Computed values

According to HSE06 with spin–orbit coupling, an In$_{x}$Ga$_{1-x}$As (x = 0.0625)/Al$_{0.25}$Ga$_{0.75}$As$_{0.75}$Sb$_{0.25}$ heterostructure, strained to GaAs (001) has an electron barrier from the first layer into the second of 0.322 eV, a hole barrier from the first layer into the second of -0.247 eV, a computed first layer's gap of 1.19 eV and a computed second layer's gap of 1.27 eV.
At the HSE06 with spin–orbit coupling level, a GaAs$_{1-x}$P$_{x}$ (x = 0.75)/AlAs$_{1-x}$P$_{x}$ (x = 0.125) heterostructure, strained to GaAs (001) shows an electron barrier from the first layer into the second of -0.102 eV, a hole barrier from the first layer into the second of 0.426 eV, a computed first layer's gap of 1.65 eV and a computed second layer's gap of 1.97 eV.
At the HSE06 with spin–orbit coupling level, MgS0.3125Se0.6875/Hg0.5Cd0.5S on InP(001) shows an electron barrier from the first layer into the second of -1.87 eV, a hole barrier from the first layer into the second of -0.623 eV, a computed first layer's gap of 3.65 eV and a computed second layer's gap of 1.16 eV.
According to HSE06 with spin–orbit coupling, a MgTe/InSb heterostructure, strained to MgTe (110) (remark: this method failed a lab check: barrier for electrons) has an electron barrier from the first layer into the second of -1.26 eV.
At the HSE06 with spin–orbit coupling level, an In$_{0.625}$Ga$_{0.375}$As$_{0.9375}$P$_{0.0625}$/InP heterostructure, strained to InP (110) shows an electron barrier from the first layer into the second of 0.317 eV, a hole barrier from the first layer into the second of 0.460 eV, a computed first layer's gap of 0.606 eV and a computed second layer's gap of 1.38 eV.
According to HSE06 with spin–orbit coupling, an Al$_{x}$Ga$_{1-x}$N (x = 0.875)/Al$_{x}$Ga$_{1-x}$N (x = 0.625) heterostructure, strained to GaN (0001) has an electron barrier from the first layer into the second of -0.364 eV, a computed first layer's gap of 4.80 eV and a computed second layer's gap of 4.31 eV.
According to HSE06 with spin–orbit coupling, InP/In0.75Ga0.25As0.4375P0.5625 on In0.75Ga0.25As0.4375P0.5625(001) has an electron barrier from the first layer into the second of -0.150 eV, a hole barrier from the first layer into the second of -0.204 eV, a computed first layer's gap of 1.39 eV and a computed second layer's gap of 1.04 eV.
According to HSE06 with spin–orbit coupling, an Al$_{0.9375}$Ga$_{0.0625}$As$_{0.5}$P$_{0.5}$/Zn$_{x}$Mg$_{1-x}$S (x = 0.0625) heterostructure, strained to Ge (110) (remark: this method failed a lab check: barrier for electrons) has an electron barrier from the first layer into the second of 0.307 eV.
According to a dielectric-dependent hybrid with spin–orbit coupling, La0.5Bi0.5InO3/BaTiO3 on KTaO3(001) (remark: this method failed a lab check: barrier for electrons) has an electron barrier from the first layer into the second of -1.62 eV.
At the HSE06 with spin–orbit coupling level, an In$_{x}$Al$_{1-x}$As (x = 0.875)/In$_{x}$Ga$_{1-x}$P (x = 0.8125) heterostructure, strained to InP (001) shows an electron barrier from the first layer into the second of 0.353 eV, a hole barrier from the first layer into the second of 0.415 eV, a computed first layer's gap of 0.600 eV and a computed second layer's gap of 1.37 eV.
According to a dielectric-dependent hybrid with spin–orbit coupling, a β-Ga$_{2}$O$_{3}$/β-(In$_{x}$Ga$_{1-x}$)$_{2}$O$_{3}$ (x = 0.25) heterostructure, strained to β-AlIn$_{0.5}$Ga$_{0.5}$O$_{3}$ (001) has an electron barrier from the first layer into the second of -0.271 eV, a computed first layer's gap of 4.89 eV and a computed second layer's gap of 4.58 eV.
At the HSE06 with spin–orbit coupling level, an In$_{x}$Ga$_{1-x}$As (x = 0.6875)/In$_{0.75}$Al$_{0.25}$As$_{0.25}$P$_{0.75}$ heterostructure, strained to In$_{0.5}$Al$_{0.5}$As (001) shows an electron barrier from the first layer into the second of 0.617 eV, a hole barrier from the first layer into the second of 0.474 eV, a computed first layer's gap of 0.479 eV and a computed second layer's gap of 1.57 eV.
At the HSE06 with spin–orbit coupling level, Al0.6875Ga0.3125As/In0.1875Al0.5625Ga0.25As on In0.1875Al0.5625Ga0.25As(110) shows an electron barrier from the first layer into the second of -0.0713 eV, a hole barrier from the first layer into the second of -0.0360 eV, a computed first layer's gap of 1.92 eV and a computed second layer's gap of 1.81 eV.
According to HSE06 with spin–orbit coupling, an AlAs/In$_{0.25}$Al$_{0.25}$Ga$_{0.5}$As heterostructure, strained to GaAs (001) has an electron barrier from the first layer into the second of -0.0551 eV, a hole barrier from the first layer into the second of -0.534 eV, a computed first layer's gap of 1.97 eV and a computed second layer's gap of 1.38 eV.
Measurements on the interface of Ge with Si find a valence band offset of 0.78 eV (Ge's edge is the higher, unstrained, derived from SiGe alloys assuming core levels as reference, spatially resolved EELS). Measurements on the interface of Si with Ge find a conduction band offset of 0.222 eV (in size, 298 K, n-Ge on p-Si heterojunction, capacitance-voltage). At the HSE06 with spin–orbit coupling level, a Ge/Si heterostructure, strained to Si$_{0.03}$Ge$_{0.97}$ (001) shows an electron barrier from the first layer into the second of -0.765 eV, a hole barrier from the first layer into the second of 0.536 eV, a computed first layer's gap of 0.715 eV and a computed second layer's gap of 0.486 eV.
According to HSE06 with spin–orbit coupling, Al0.125Ga0.875As/Al0.625Ga0.375As on Al0.375Ga0.625As(001) has an electron barrier from the first layer into the second of 0.238 eV, a hole barrier from the first layer into the second of 0.292 eV, a computed first layer's gap of 1.43 eV and a computed second layer's gap of 1.96 eV.
At the HSE06 with spin–orbit coupling level, Zn0.3125Cd0.6875Se/Hg0.5Cd0.5Se on Zn0.25Cd0.75Se(001) shows an electron barrier from the first layer into the second of -0.751 eV, a hole barrier from the first layer into the second of -0.326 eV, a computed first layer's gap of 1.56 eV and a computed second layer's gap of 0.478 eV.
At the HSE06 with spin–orbit coupling level, a GaAs$_{1-x}$P$_{x}$ (x = 0.8125)/GaAs heterostructure, strained to GaAs$_{0.1875}$P$_{0.8125}$ (001) shows an electron barrier from the first layer into the second of -0.102 eV, a hole barrier from the first layer into the second of -0.566 eV, a computed first layer's gap of 2.12 eV and a computed second layer's gap of 1.45 eV.
At the HSE06 with spin–orbit coupling level, an In$_{x}$Al$_{1-x}$P (x = 0.75)/InP heterostructure, strained to InP (001) shows an electron barrier from the first layer into the second of -0.330 eV, a hole barrier from the first layer into the second of -0.0445 eV, a computed first layer's gap of 1.76 eV and a computed second layer's gap of 1.38 eV.
According to HSE06 with spin–orbit coupling, a CdSe/MgSe heterostructure, strained to CdSe (001) has an electron barrier from the first layer into the second of 1.27 eV, a hole barrier from the first layer into the second of 0.695 eV, a computed first layer's gap of 1.39 eV and a computed second layer's gap of 3.36 eV.
According to HSE06 with spin–orbit coupling, In0.8125Ga0.1875P/In0.5625Al0.4375As on InP(001) has an electron barrier from the first layer into the second of 0.0777 eV, a hole barrier from the first layer into the second of -0.153 eV, a computed first layer's gap of 1.37 eV and a computed second layer's gap of 1.29 eV.
According to HSE06 with spin–orbit coupling, In0.0625Al0.9375As0.0625P0.9375/In0.3125Al0.6875As0.0625P0.9375 on In0.0625Al0.9375P(001) has an electron barrier from the first layer into the second of 0.0804 eV, a hole barrier from the first layer into the second of -0.259 eV, a computed first layer's gap of 2.20 eV and a computed second layer's gap of 2.02 eV.
At the HSE06 with spin–orbit coupling level, Al0.9375Ga0.0625As0.625P0.375/GaAs on GaAs(001) shows an electron barrier from the first layer into the second of 0.0467 eV, a hole barrier from the first layer into the second of -0.669 eV, a computed first layer's gap of 1.93 eV and a computed second layer's gap of 1.30 eV.
At the a dielectric-dependent hybrid with spin–orbit coupling level, CaHfO3/Ba0.5Ca0.5Sn0.75Ti0.25O3 on Ba0.5Ca0.5Sn0.75Ti0.25O3(001) (remark: this method failed a lab check: barrier for electrons) shows an electron barrier from the first layer into the second of -1.84 eV.
At the HSE06 with spin–orbit coupling level, Al0.375Ga0.625As/In0.625Ga0.375As0.5P0.5 on GaAs(001) shows an electron barrier from the first layer into the second of -0.516 eV, a hole barrier from the first layer into the second of -0.146 eV, a computed first layer's gap of 1.81 eV and a computed second layer's gap of 1.15 eV.
According to HSE06 with spin–orbit coupling, a CdSe/ZnS$_{1-x}$Te$_{x}$ (x = 0.9375) heterostructure, strained to GaSb (001) has an electron barrier from the first layer into the second of 1.25 eV, a hole barrier from the first layer into the second of -0.770 eV, a computed first layer's gap of 1.39 eV and a computed second layer's gap of 1.86 eV.
At the HSE06 with spin–orbit coupling level, a MgS$_{1-x}$Se$_{x}$ (x = 0.6875)/Cd$_{0.875}$Mg$_{0.125}$S$_{0.3125}$Se$_{0.6875}$ heterostructure, strained to InP (001) shows an electron barrier from the first layer into the second of -1.22 eV, a hole barrier from the first layer into the second of -0.694 eV, a computed first layer's gap of 3.65 eV and a computed second layer's gap of 1.74 eV.
At the HSE06 with spin–orbit coupling level, an Al$_{x}$Ga$_{1-x}$As (x = 0.3125)/In$_{0.125}$Ga$_{0.875}$As$_{0.875}$P$_{0.125}$ heterostructure, strained to In$_{0.125}$Al$_{0.875}$As (001) shows an electron barrier from the first layer into the second of -0.306 eV, a hole barrier from the first layer into the second of -0.138 eV, a computed first layer's gap of 1.56 eV and a computed second layer's gap of 1.12 eV.
According to a dielectric-dependent hybrid with spin–orbit coupling, a β-(Al$_{x}$Ga$_{1-x}$)$_{2}$O$_{3}$ (x = 0.125)/β-Al$_{0.5}$In$_{0.25}$Ga$_{1.25}$O$_{3}$ heterostructure, strained to β-Ga$_{2}$O$_{3}$ (001) has an electron barrier from the first layer into the second of 0.00322 eV, a computed first layer's gap of 5.23 eV and a computed second layer's gap of 5.16 eV.
According to HSE06 with spin–orbit coupling, an In$_{x}$Ga$_{1-x}$As (x = 0.6875)/In$_{x}$Al$_{1-x}$As (x = 0.3125) heterostructure, strained to In$_{0.5}$Al$_{0.5}$As (001) has an electron barrier from the first layer into the second of 0.898 eV, a hole barrier from the first layer into the second of 0.350 eV, a computed first layer's gap of 0.479 eV and a computed second layer's gap of 1.73 eV.
According to HSE06 with spin–orbit coupling, a Si$_{1-x}$Ge$_{x}$ (x = 0.1875)/Si heterostructure, strained to Si (001) has an electron barrier from the first layer into the second of -0.0546 eV, a hole barrier from the first layer into the second of 0.197 eV, a computed first layer's gap of 0.980 eV and a computed second layer's gap of 1.12 eV.
At the HSE06 with spin–orbit coupling level, InAs0.8125P0.1875/MgSe on CdS0.75Te0.25(110) (remark: this method failed a lab check: barrier for electrons) shows an electron barrier from the first layer into the second of 1.12 eV.